| Formula | Space group | System | Theory | Result |
|---|---|---|---|---|
| rhombohedral SmThN2 | R-3m | - | PBEsol | shear modulus G 98 GPa; Young's modulus E 248 GPa |
| orthorhombic SrZn2O3 | Immm | - | r2SCAN | average volume per atom 12.3 Å³ per atom |
| wurtsalt ZnZrN2 | P3m1 | temperature: 300 | Boltzmann equation in PET-MAD, on a structure that the potential relaxed and DFT didn't | average κ_L at 300 K (MLIP, BTE) 8.62 W/m·K; κ_L along the highest-κ_L direction (BTE, MLIP, 300 K) 8.99 W/m·K; smallest principal value of the MLIP-based BTE lattice thermal conductivity tensor at 300 K 7.89 W/m·K; ratio of maximum to minimum directional lattice thermal conductivity at 300 K from the Boltzmann transport equation with a machine learning interatomic potential 1.14; isotopically pure mean κ_L at 300 K (MLIP, BTE) 8.85 W/m·K; average phonon linewidth as a percentage of frequency at 300 K from a BTE calculation with a machine learning potential (MLP) 2.92 % |
| (011)-oriented orthorhombic Ca2BiO4 surface | Pbam | - | r2SCAN | work function 3.94 eV |